First-principles data

gaseous Ir(NH2)2F4 by r2SCAN-D4//ωB97X-D3(BJ) (remark: the doublet is spin-contaminated, so the true gap may be twice this; strong spin-orbit coupling is left out) => quartet-to-doublet spin-state energy difference, E$_{doublet}$ − E$_{quartet}$ 21.7 kJ mol⁻¹